First-principles data

MgZnAl4S8 (I-4m2) by PBEsol => lattice parameter a 7.127 Å, c 10.07 Å